Simulation summary

NdTiGe (P4/nmm), (001) slab, film thickness 7.8 Å by r2SCAN → surface energy 0.58 J/m2
W2TiSi2C5 (R3m), neutral titanium antisite on the tungsten site (site 2 of 2), 40-atom cell, chemical potentials of the pure elements by PBEsol → formation energy -1.48 eV
Ba2HgS3 (Pnma), phosphorus-on-sulfur substitution (site 3 of 3), 8.33% P substitution by PBEsol → net spin moment of the cell 1 μB, largest spin moment on one atom 0.442 μB
BaBe2ZnB2O6F2 (P-3), neutral vacancy on the fluorine sublattice, 42-atom cell, chemical potentials of the pure elements by r2SCAN+rVV10 → formation energy 6.99 eV